DFT-PBE predicts that KLiS2 in P3m1 has a hole effective mass mh* harmonically averaged over directions of 1.184 m₀.
RPBE gives Ba2ZrPbO6 in P4/mmm, #123 a hole effective mass mh* harmonically averaged over directions of 1.299 m₀.
DFT-r2SCAN gives Ge2BiSbTe5 in P1, #1 (P1-type order, 56% pairs of dissimilar atoms) (remark: doubtful) a hole effective mass mh* harmonically averaged over directions of 0.191 m₀.
DFT-PBEsol predicts that Mg2ScNbO6 in Pmm2 (remark: doubtful) has a hole effective mass mh* harmonically averaged over directions of 2.314 m₀.
DFT-PBE gives Ba3SnTi2O9 in P4/mmm (at 8 GPa) (remark: doubtful) a hole effective mass mh* harmonically averaged over directions of 1.666 m₀.
DFT-PBE predicts that rutile NiF2 in P42/mnm (remark: doubtful) has a hole effective mass mh* harmonically averaged over directions of 6.446 m₀.
rev-vdW-DF2 gives W3MoS2Se6 in P3m1, #156 (+2.4% uniaxial deformation along [11-20]) a hole effective mass mh* harmonically averaged over directions of 0.887 m₀.
PBE+U predicts that cubic perovskite barium titanium oxide (remark: doubtful) has a hole effective mass mh* harmonically averaged over directions of 1.186 m₀.
DFT-r2SCAN gives omeiite (OsAs2) in Pnnm (+1.5% biaxial strain in the (010) plane) a hole effective mass mh* harmonically averaged over directions of 1.047 m₀, a total energy per atom referenced to zero strain of 9.287 meV/atom and an average in-plane stress (tensile positive) of 5.838 GPa.
DFT-r2SCAN gives In2Ga3Al3N8 in Pm (-3% biaxial strain in the (001) plane) a hole effective mass mh* harmonically averaged over directions of 0.666 m₀, a total energy per atom referenced to zero strain of 28.27 meV/atom and an average in-plane stress (tensile positive) of -12.90 GPa.
DFT-PBEsol predicts that a sheet of AlCl3 (remark: doubtful) has a hole effective mass mh* harmonically averaged over directions of 1.892 m₀.
DFT-PBE predicts that CsLaMoO5 in P4/nmm (at 3 GPa) (remark: doubtful) has a hole effective mass mh* harmonically averaged over directions of 2.686 m₀.
DFT-PBEsol predicts that BST50 in P4/mmm, #123 ((001)-plane biaxial strain: -1.5%) (remark: doubtful) has a hole effective mass mh* harmonically averaged over directions of 1.127 m₀.
PBE+D3(BJ) predicts that AgCuO in Cmcm, #63 ((100)-plane biaxial strain: -3%) has a hole effective mass mh* harmonically averaged over directions of 0.962 m₀.
DFT-PBEsol predicts that a nanosheet of TaNbSe2S2I4 (remark: doubtful) has a hole effective mass mh* harmonically averaged over directions of 1.488 m₀.
TPSS gives ScIn3O6 in Cm, #8 (constrained to the ScGa3O6 lattice) a hole effective mass mh* harmonically averaged over directions of 1.548 m₀.